- Fe5NiTe6 in P-3m1, trigonal: WC near-Fermi-level density of states (DOS, window half-width ≈ 0.4 eV) 1.050 states/eV per atom, spin polarization near the Fermi level -36.22 %, maximum site-projected spin moment 1.950 μ_B
- Ge2InSb3Se8 in C222: DFT (PBE) near-Fermi-level density of states (DOS, window half-width ≈ 0.4 eV) 0.295 states/eV per atom
- MnCo in P4/mmm: PBE+rVV10L near-Fermi-level density of states (DOS, window half-width ≈ 0.4 eV) 1.286 states/eV per atom, maximum site-projected spin moment 1.784 μ_B
- WMo2VTe8 in Pmm2, orthorhombic: DFT (LDA) (remark: doubtful) near-Fermi-level density of states (DOS, window half-width ≈ 0.4 eV) 0.299 states/eV per atom
- VO2(R), ↑↓↑↓ spin stacking of (101) planes: DFT (r2SCAN) near-Fermi-level density of states (DOS, window half-width ≈ 0.4 eV) 0.592 states/eV per atom, maximum site-projected spin moment 0.860 μ_B
- TaMnAl10 in P312, trigonal: DFT (PBE) near-Fermi-level density of states (DOS, window half-width ≈ 0.4 eV) 0.280 states/eV per atom
- CrOsO6 in P4/mbm, tetragonal, (001)-plane biaxial strain: +1%: DFT (PBEsol) near-Fermi-level density of states (DOS, window half-width ≈ 0.4 eV) 0.453 states/eV per atom, total energy per atom referenced to zero strain 1.989 meV/atom, mean in-plane stress σ∥ (positive = tensile) 2.701 GPa
- TiW2MoS8 in P3m1, trigonal, uniaxial strain ∥ [11-20]: -3%: revTPSS (remark: doubtful: the average over energy may be far from the value at the Fermi level itself, and can even change the other way) near-Fermi-level density of states (DOS, window half-width ≈ 0.4 eV) 0.136 states/eV per atom
- TiCo2NiSi2 in Pmc2_1, orthorhombic, uniaxial strain ∥ [100]: -1.5%: DFT (PBE) near-Fermi-level density of states (DOS, window half-width ≈ 0.4 eV) 0.669 states/eV per atom
- NbTi2W3N6 in P3m1: DFT (PBEsol) near-Fermi-level density of states (DOS, window half-width ≈ 0.4 eV) 0.398 states/eV per atom
- Au2O3Cl in R-3m, rhombohedral: DFT (PBE) (remark: doubtful) near-Fermi-level density of states (DOS, window half-width ≈ 0.4 eV) 0.858 states/eV per atom
- H2PbFe2As2O10 in C2/m, -1% biaxial strain in the (100) plane: DFT (PBE) (remark: doubtful) near-Fermi-level density of states (DOS, window half-width ≈ 0.4 eV) 0.269 states/eV per atom
- TaNbTiN3 in P-6m2, +2% uniaxial strain along [11-20], other dimensions held: revTPSS near-Fermi-level density of states (DOS, window half-width ≈ 0.4 eV) 0.366 states/eV per atom, total energy per atom referenced to zero strain 6.749 meV/atom, uniaxial stress (+ tensile, − compressive) 11.14 GPa
- ordered PtGe0.5Si0.5 in Pmc2_1, orthorhombic, uniaxial strain ∥ [010]: -1.5%: LAK near-Fermi-level density of states (DOS, window half-width ≈ 0.4 eV) 0.220 states/eV per atom
- Ti2NbVO8 in Pmmm, orthorhombic: AM05 near-Fermi-level density of states (DOS, window half-width ≈ 0.4 eV) 0.423 states/eV per atom, spin polarization near the Fermi level 59.82 %, maximum site-projected spin moment 1.221 μ_B
- Te2SeO9 in P-3m1, trigonal: SCAN (remark: doubtful) near-Fermi-level density of states (DOS, window half-width ≈ 0.4 eV) 0.337 states/eV per atom
- Hf2ZrNbO8 in Pmm2, orthorhombic: DFT (PBE) (remark: doubtful) near-Fermi-level density of states (DOS, window half-width ≈ 0.4 eV) 0.256 states/eV per atom
- MnPdPtNi9 in P4mm: DFT (PBEsol) near-Fermi-level density of states (DOS, window half-width ≈ 0.4 eV) 1.339 states/eV per atom, spin polarization near the Fermi level -38.40 %, maximum site-projected spin moment 3.180 μ_B
- Ti3NO3 in R-3m, rhombohedral: DFT (LDA) near-Fermi-level density of states (DOS, window half-width ≈ 0.4 eV) 0.525 states/eV per atom
- Ni3Sb2PBr in C2, monoclinic, uniaxial strain ∥ [100]: +0.75%: DFT (PBEsol) near-Fermi-level density of states (DOS, window half-width ≈ 0.4 eV) 0.522 states/eV per atom
- WMo3Se3Te5 in Pm, +3% biaxial strain in the (001) plane: PBE+D3(BJ) near-Fermi-level density of states (DOS, window half-width ≈ 0.4 eV) 0.357 states/eV per atom, total energy per atom referenced to zero strain 20.40 meV/atom, mean in-plane stress σ∥ (positive = tensile) 4.692 GPa
- Y3ScGa2N6 in Pmmm, orthorhombic, lattice parameters set to Y3ScIn2N6 values: DFT (PBEsol) near-Fermi-level density of states (DOS, window half-width ≈ 0.4 eV) 0.120 states/eV per atom
- Hf3WO8 in Cmmm, -1.5% biaxial strain in the (001) plane: DFT (PBE) (remark: doubtful) near-Fermi-level density of states (DOS, window half-width ≈ 0.4 eV) 0.530 states/eV per atom
- NiMn in P4/mmm, tetragonal: DFT (PBE) near-Fermi-level density of states (DOS, window half-width ≈ 0.4 eV) 0.918 states/eV per atom, maximum site-projected spin moment 2.722 μ_B